Computed values

crystal  symmetry  system  method  result
WMoSe3Te  -  two-dimensional (2D) nanosheet, +1.5% uniaxial strain along a shortest lattice vector  PET-OMat-S (machine-learned potential)  energy relative to the unstrained structure 2.036 meV per atom; uniaxial membrane stress (negative in compression) 1.302 N/m
Mn2AlO4  Imma, no. 74  +1.5% biaxial strain in the (001) plane, other dimensions held  CHGNet 0.3.0 (machine-learned potential)  energy relative to the unstrained structure 3.723 meV per atom; mean in-plane normal stress in the tension-positive convention 3.893 GPa
ZrCo6Ge6  P6/mmm  +3% biaxial strain in the (0001) plane  PET-MAD-S 1.6 (machine-learned potential)  energy relative to the unstrained structure 22.12 meV per atom; mean in-plane normal stress in the tension-positive convention 8.635 GPa
InGaPAs  Pmm2, no. 25  -1.2% uniaxial strain along [010]  SevenNet-l3i5+D3(BJ) (machine-learned potential)  energy relative to the unstrained structure 0.914 meV per atom; longitudinal stress in uniaxial tension (+) or compression (−) -1.017 GPa
YLuRu6C4  P6/mmm  +2.25% biaxial strain in the (0001) plane  SevenNet-l3i5 (machine-learned potential)  energy relative to the unstrained structure 16.89 meV per atom; mean in-plane normal stress in the tension-positive convention 9.439 GPa
GaAl2Sb2As  P3m1, no. 156  +3% biaxial strain in the (10-10) plane, other dimensions held  GGA-PBE  energy relative to the unstrained structure 17.24 meV per atom; mean in-plane normal stress in the tension-positive convention 3.217 GPa
Na2MgSn  P63/mmc, no. 194  +3% biaxial strain in the (0001) plane  PET-OMat-S (machine-learned potential)  energy relative to the unstrained structure 10.74 meV per atom; mean in-plane normal stress in the tension-positive convention 1.905 GPa
In3Ga2AsSb4  R3m, no. 160  -2.4% biaxial strain in the (0001) plane  MACE-MPA-0 (machine-learned potential)  energy relative to the unstrained structure 11.10 meV per atom; mean in-plane normal stress in the tension-positive convention -2.306 GPa